According to PBE, monoclinic CoNiGeSi in No. 6 has a volume of 13 Å³/atom.
According to PBE, monoclinic SiGe7 in No. 8 (+2% biaxial strain in the (010) plane) has a volume of 24 Å³/atom.
According to r²SCAN, trigonal NbAlN2 in No. 164 (+1.2% biaxial strain in the (0001) plane) has a lowest optical phonon at the zone centre (negative if imaginary) of 204.1 cm⁻¹.
At the SevenNet-l3i5 (machine-learned potential) level, AlTaCo6 in P4/mmm shows a shear modulus (Hill average) of 70.05 GPa, a Young's modulus (Hill average) of 188.5 GPa, an elastic constant C11 of 248.1 GPa, an elastic constant C12 of 167.1 GPa, an elastic constant C13 of 184.5 GPa and an elastic constant C33 of 264.0 GPa.